DFT results

crystal	functional	remark	result
dissociation of adsorbed BF₂ into adsorbed BF and F on Ir(111)	RPBE//rev-vdW-DF2	-	activation barrier from the adsorbed reactant 1.08 eV
the reaction ZnF* → Zn* + F* on Mo(110)	rev-vdW-DF2	this method missed its lab check; the saddle is mainly another motion than the bond's breaking	activation barrier from the adsorbed reactant 0.04 eV
SiClI* dissociation to SiCl* + I* on the NiSi(111) surface exposing both Ni and Si	r2SCAN+rVV10//rev-vdW-DF2	the same calculation in rev-vdW-DF2 missed its lab check; the surface itself rearranges; a bond is so stretched that an adsorbate may be little more than its pieces; the saddle has no imaginary mode on a rigid slab; the barrier may be too low, as DFT didn't follow the whole path	activation barrier from the adsorbed reactant 0.01 eV
H loss from CH₃C(CH)N* to give CH₂C(CH)N* and H* on the Si-terminated (10-11) facet of hexagonal-phase MoSi₂	optB88-vdW//rev-vdW-DF2	the same calculation in rev-vdW-DF2 missed its lab check	activation barrier from the adsorbed reactant 0.97 eV
*CH₃CHCH₂ → *CH₃CHCH + *H on NbSi₂(10-12) (Si-terminated)	rev-vdW-DF2	this method missed its lab check	activation barrier from the adsorbed reactant 0.81 eV; energy of the transition state relative to the gas-phase reactant -0.27 eV
dissociation of adsorbed CH₃CH₂CH₂C into adsorbed CH₃CH₂CHC and H on Ru(10-11)	r2SCAN+rVV10//rev-vdW-DF2	the same calculation in rev-vdW-DF2 missed its lab check	activation barrier from the adsorbed reactant 0.53 eV
reaction TaCl* → Ta* + Cl* on N-terminated ε-TaN(10-11)	r2SCAN+rVV10//rev-vdW-DF2	the same calculation in rev-vdW-DF2 missed its lab check	activation barrier from the adsorbed reactant 0.79 eV
dissociation of adsorbed SiH₂Cl into adsorbed SiHCl and H on W(110)	RPBE//rev-vdW-DF2	-	activation barrier from the adsorbed reactant 0.03 eV